DFT results

1. WSe₂, recoil event initiated on the tungsten sublattice, 2H polytype, bonded to 6 Se, 150-atom cell at 0 K, at r2SCAN+rVV10's lattice, kicked along [-0.32 1 -0.68 -0.47], 16° from pointing at a bonded neighbour, on a line that passes 0.7 Å from the Se atom 2.4 Å ahead, one trajectory after a recoil of 39.1 eV: r2SCAN molecular dynamics (remark: an atom ends near the limit at which its site counts as vacant) final number of selenium vacancies (V_Se) 1, final number of tungsten vacancies (V_W) 0.00